Simulation summary

[DFT-r2SCAN] Cs2Mg2RhSb3O12 (P-4): formation energy from the elements = -1.87 eV atom⁻¹
[DFT-r2SCAN] C₅HfMo₃Sc (P6₃mc, no. 186), (101̄3) facet: surface formation energy = 2.62 J m⁻²